Relaxed structures from a DFT study of the aqueous cleavage of the Si-H bond of Si(SiH3)3-H (a cluster model of silicon) by OH⁻; 2 further explicit waters

They can include metastable forms and fragments. Learned potentials proposed many of the starting structures.

The reactants' complex (15 H, 3 O and 4 Si atoms, charge -1, singlet), relaxed in B3LYP-D4 in a continuum of water:
22
pbc="F F F"
Si 0.752 0.949 -3.094
Si 0.262 0.219 -0.918
Si -1.684 -1.089 -0.976
Si 2.056 -1.072 -0.133
H 0.066 1.404 -0.039
O -0.57 -0.272 2.92
O -2.537 1.074 1.933
O 1.444 1.334 2.79
H -0.362 1.762 -3.651
H 0.96 -0.227 -3.98
H 1.989 1.775 -3.115
H -1.915 -1.786 0.315
H -2.877 -0.262 -1.295
H -1.535 -2.119 -2.039
H 3.269 -0.236 0.065
H 2.374 -2.122 -1.138
H 1.724 -1.743 1.15
H -0.382 -1.049 2.375
H -1.766 0.503 2.307
H -3.244 0.443 1.74
H 0.645 0.686 2.817
H 1.33 1.831 1.967

The products' complex (15 H, 3 O and 4 Si atoms, charge -1, singlet), relaxed in B3LYP-D4 in a continuum of water:
22
pbc="F F F"
Si 1.228 -1.329 -1.406
Si -0.626 -0.36 -0.305
Si -0.739 1.851 -1.134
Si -2.513 -1.448 -1.222
H 2.879 1.658 1.337
O -0.548 -0.452 1.304
O -0.437 1.835 2.606
O 1.63 -1.523 2.327
H 1.074 -1.22 -2.886
H 1.379 -2.779 -1.089
H 2.516 -0.67 -1.05
H 0.455 2.664 -0.766
H -1.937 2.584 -0.631
H -0.824 1.845 -2.624
H -2.538 -2.902 -0.887
H -2.535 -1.339 -2.709
H -3.792 -0.868 -0.719
H -0.477 0.961 2.108
H 0.456 2.167 2.436
H 2.236 1.286 1.173
H 0.798 -1.112 1.935
H 2.313 -0.85 2.2

An intermediate (15 H, 3 O and 4 Si atoms, charge -1, singlet), relaxed in B3LYP-D4 in a continuum of water:
22
pbc="F F F"
Si 1.307 -0.075 2.676
Si 0.1 0.544 0.482
Si 2.232 0.58 -0.483
Si -0.901 -1.568 0.597
H -0.371 1.727 1.271
O -0.879 1.056 -0.998
O -0.422 -0.471 -3.195
O -3.565 0.703 -0.794
H 2.028 1.117 3.254
H 0.386 -0.462 3.807
H 2.36 -1.154 2.747
H 2.31 1.048 -1.902
H 3.181 1.437 0.287
H 2.799 -0.8 -0.467
H -1.765 -1.679 1.809
H -1.749 -1.995 -0.557
H 0.169 -2.597 0.746
H -0.752 1.988 -1.24
H -0.578 0.105 -2.401
H 0.436 -0.182 -3.539
H -2.584 0.826 -0.88
H -3.742 -0.148 -1.222

An intermediate (15 H, 3 O and 4 Si atoms, charge -1, singlet), relaxed in B3LYP-D4 in a continuum of water:
22
pbc="F F F"
Si -1.865 0.501 -0.115
Si -0.001 -0.844 0.403
Si -0.788 -3.036 0.711
Si 0.858 -0.103 2.469
H 1.664 1.167 -1.828
O 1.15 -0.869 -0.788
O -0.22 1.351 -3.485
O 1.549 3.08 -0.21
H -2.499 0.082 -1.395
H -2.873 0.344 0.97
H -1.524 1.944 -0.216
H 0.32 -3.962 1.075
H -1.434 -3.559 -0.524
H -1.793 -3.064 1.809
H 1.322 1.311 2.396
H 2.014 -0.934 2.907
H -0.194 -0.183 3.521
H 1.388 0.045 -1.247
H 0.525 1.265 -2.82
H -0.661 0.489 -3.455
H 1.47 2.671 0.665
H 1.589 2.304 -0.842
